DFT results

scalar-relativistic CCSD(T) predicts that a free pair of neutral chromium and tungsten atoms (lowest-energy electronic solution found, head-on encounter, energy as ECM) (remark: not checked against measurements; lacks spin-orbit coupling, which matters here) has a closest-approach distance at 3 eV of 1.491 Å.

scalar-relativistic PBE0 gives a free pair of neutral manganese and cadmium atoms (lowest-energy electronic solution found, head-on encounter, energy as ECM) (remark: not checked against measurements) a closest-approach distance at 1000 eV of 0.607 Å and a closest-approach distance at 3000 eV of 0.4286 Å.

scalar-relativistic PBE0 gives a free pair of neutral manganese and osmium atoms (lowest-energy electronic solution found, head-on encounter, energy as ECM) (remark: not checked against measurements; lacks spin-orbit coupling, which matters here) a closest-approach distance at 1 eV of 1.789 Å, a closest-approach distance at 3 eV of 1.632 Å, a closest-approach distance at 10 eV of 1.448 Å, a closest-approach distance at 30 eV of 1.268 Å and a closest-approach distance at 100 eV of 1.051 Å.

scalar-relativistic ωB97M-V predicts that a free pair of neutral hydrogen and iridium atoms (lowest-energy electronic solution found, head-on encounter, energy as ECM) (remark: not checked against measurements; lacks spin-orbit coupling, which matters here) has a closest-approach distance at 1 eV of 1.105 Å, a closest-approach distance at 3 eV of 1.044 Å, a closest-approach distance at 10 eV of 0.915 Å, a closest-approach distance at 30 eV of 0.746 Å and a closest-approach distance at 100 eV of 0.544 Å.

scalar-relativistic Hartree-Fock gives a free pair of neutral rubidium and rhodium atoms (lowest-energy electronic solution found, head-on encounter, energy as ECM) (remark: not checked against measurements) a closest-approach distance at 3 eV of 2.089 Å, a closest-approach distance at 10 eV of 1.696 Å, a closest-approach distance at 30 eV of 1.421 Å, a closest-approach distance at 100 eV of 1.142 Å, a closest-approach distance at 300 eV of 0.909 Å and a closest-approach distance at 1000 eV of 0.661 Å.

scalar-relativistic LDA gives a free pair of neutral cobalt and bismuth atoms (lowest-energy electronic solution found, head-on encounter, energy as ECM) (remark: not checked against measurements; lacks spin-orbit coupling, which matters here) a closest-approach distance at 1 eV of 1.810 Å, a closest-approach distance at 3 eV of 1.737 Å, a closest-approach distance at 10 eV of 1.592 Å, a closest-approach distance at 30 eV of 1.396 Å, a closest-approach distance at 100 eV of 1.140 Å and a closest-approach distance at 300 eV of 0.901 Å.

scalar-relativistic Hartree-Fock gives a free pair of neutral lithium and carbon atoms (lowest-energy electronic solution found, head-on encounter, energy as ECM) (remark: not checked against measurements) a closest-approach distance at 1000 eV of 0.1352 Å and a closest-approach distance at 3000 eV of 0.0615 Å.

scalar-relativistic Hartree-Fock predicts that a free pair of neutral ruthenium and lead atoms (lowest-energy electronic solution found, head-on encounter, energy as ECM) (remark: not checked against measurements; lacks spin-orbit coupling, which matters here) has a closest-approach distance at 1 eV of 2.289 Å, a closest-approach distance at 3 eV of 2.106 Å, a closest-approach distance at 10 eV of 1.845 Å, a closest-approach distance at 30 eV of 1.582 Å, a closest-approach distance at 100 eV of 1.273 Å and a closest-approach distance at 300 eV of 1.004 Å.

scalar-relativistic PBE0 predicts that an isolated pair of neutral Kr and Cd atoms (lowest electronic state found, head-on collision, by centre-of-mass energy) (remark: not checked against measurements) has a closest-approach distance at 1 eV of 2.562 Å, a closest-approach distance at 3 eV of 2.179 Å, a closest-approach distance at 10 eV of 1.796 Å, a closest-approach distance at 30 eV of 1.482 Å, a closest-approach distance at 100 eV of 1.166 Å and a closest-approach distance at 300 eV of 0.917 Å.

scalar-relativistic MP2 predicts that a free pair of neutral sulfur and xenon atoms (lowest-energy electronic solution found, head-on encounter, energy as ECM) (remark: not checked against measurements) has a closest-approach distance at 1 eV of 2.193 Å, a closest-approach distance at 3 eV of 1.941 Å, a closest-approach distance at 10 eV of 1.688 Å, a closest-approach distance at 30 eV of 1.438 Å, a closest-approach distance at 100 eV of 1.136 Å and a closest-approach distance at 300 eV of 0.845 Å.

scalar-relativistic LDA predicts that a free pair of neutral helium and osmium atoms (lowest-energy electronic solution found, head-on encounter, energy as ECM) (remark: not checked against measurements) has a closest-approach distance at 300 eV of 0.4728 Å, a closest-approach distance at 1000 eV of 0.3001 Å and a closest-approach distance at 3000 eV of 0.1841 Å.

scalar-relativistic LDA gives a free pair of neutral potassium and silver atoms (lowest-energy electronic solution found, head-on encounter, energy as ECM) (remark: not checked against measurements) a closest-approach distance at 1000 eV of 0.584 Å and a closest-approach distance at 3000 eV of 0.3973 Å.